When the reaction IrCp(CO)2* → Ir(CO)2* + (Cp)* on Ir(211) precovered with 7.7 CO per nm² (1.82 nm² cell) is calculated with optB88-vdW//rev-vdW-DF2 (remark: the same calculation in rev-vdW-DF2 missed its lab check on clean surfaces' barriers; the saddle has no imaginary mode on a rigid slab), the TS energy vs. gas-phase reactant is -2.75 eV. When the elementary step *(CH₃)₃CNH₂ → *CH₃C(CH₂)(CH₃)NH₂ + *H on Ru(0001) in the presence of 1.9 adsorbed MeCp per nm² (1.59 nm² cell) is calculated with RPBE//rev-vdW-DF2 (remark: any barrier to entering the layer is left out), the TS energy vs. gas-phase reactant is 1.19 eV. We ran r2SCAN+rVV10//rev-vdW-DF2 on the loss of one Br atom from adsorbed MoBr₄ to the Mo(110) surface, leaving MoBr₃* and Br*, at an oxygen precoverage of 10.7 atoms per nm² (1.12 nm² cell) (remark: the same calculation in rev-vdW-DF2 missed its lab check on clean surfaces' barriers; the layer has a lower arrangement that the search missed; the layer rearranges into a higher form than its reference, and a lower one may exist) and found that its TS energy vs. gas-phase reactant is -3.16 eV. We ran RPBE//rev-vdW-DF2 on the reaction Rh(C2H4)2(Cp)* → Rh(cyclo[CCHCHCHCH])(C2H4)2* + H* on Rh(111) precovered with 7.6 CO per nm² (1.57 nm² cell) (remark: any barrier to entering the layer is left out) and found that its TS energy vs. gas-phase reactant is 1.23 eV.